First-principles data

InCuY (P-62m)
functional: r2SCAN
net spin moment: 0.00 μ_B/atom

Ni2MgHo2 (P4/mbm)
functional: r2SCAN
remark: 4f moments left out
net spin moment: 0.00 μ_B/atom

NaCu3S (P4/nmm)
functional: r²SCAN+rVV10
net spin moment: 0.00 μ_B/atom

CuPtTi (I4mm)
functional: r2SCAN
net spin moment: 0.00 μ_B/atom

cubic Laves phase Rh2Y
functional: r2SCAN
net spin moment: 0.00 μ_B/atom

RbNi2P2 (I4/mmm)
functional: r2SCAN
net spin moment: 0.00 μ_B/atom

InAg2TlTe4 (I-42m)
functional: r²SCAN+rVV10
net spin moment: 0.00 μ_B/atom

La2H3 (R-3m)
functional: r²SCAN+rVV10
net spin moment: 0.00 μ_B/atom

Mo3Si2 (P4/mbm)
functional: r2SCAN
net spin moment: 0.00 μ_B/atom

Cs2CN4 (Pnma)
functional: r2SCAN
net spin moment: 0.00 μ_B/atom

TeCl4 (Fdd2)
functional: r²SCAN+rVV10
net spin moment: 0.00 μ_B/atom

CoFeScSi2 (I-4m2)
functional: r2SCAN
net spin moment: 0.00 μ_B/atom

KSbP2S6 (P212121)
functional: r²SCAN+rVV10
net spin moment: 0.00 μ_B/atom

BeTaB (I41md)
functional: r2SCAN
net spin moment: 0.00 μ_B/atom

GaIn3Te4 (P3m1)
functional: HSE06+D3
net spin moment: 0.00 μ_B/atom

SeI3Br2 (Pmm2)
functional: r²SCAN+rVV10
net spin moment: 0.00 μ_B/atom